Calculated properties

| Compound | System | Theory | Shortest bond from adsorbate N to surface Ag [angstrom] | Largest Δr(N–H) upon adsorption [angstrom] |
|---|---|---|---|---|
| NH₃ adsorbate on the clean (111) surface of silver | molecularly adsorbed at 0.87 per nm² | r2SCAN+rVV10 | 2.38 | 0.001 |